DFT results

Calculations on a free-standing (100) film of 8 cation layers cut from θ (C2/m) Al2O3 (indexed on a 11.8 × 2.9 × 5.6 Å cell, bare) with r²SCAN+rVV10 (remark: not checked against measurements) yield a surface stress along the 2.90 Å cell edge (tensile positive) of 3.90 N/m, a surface stress σs perpendicular to the 2.90 Å cell vector (negative if compressive) of 1.83 N/m and a shear surface stress along the 2.90 Å cell edge (absolute value) of 0.00 N/m.